Formula  Symmetry  Method  Remark  Result
CsCoS₂  Immm  DFT-r2SCAN  -  computed min. direct gap 0.37 eV
RbCdHfTaO₆  P2₁/m  DFT-HSE06  -  computed min. direct gap 4.34 eV
Ba₂TeF₂  P4/mmm  r²SCAN+rVV10  -  computed min. direct gap 1.97 eV
K₃AgO₂  R-3c  DFT-HSE06  -  computed min. direct gap 3.57 eV
bismuth monobromide  C2/m  DFT-HSE06  -  computed min. direct gap 1.23 eV
KTbTe₄  P4/nbm  DFT-HSE06  4f levels left out  computed min. direct gap 1.61 eV
strontium hexafluorogermanate  Pna2₁  DFT-r2SCAN  -  computed min. direct gap 7.08 eV
MgAl₂Se₄  R-3m  HSEsol  -  computed min. direct gap 2.07 eV; ρ_calc 3.89 g/cm^3; decomposition energy (negative if stable) 30 meV/atom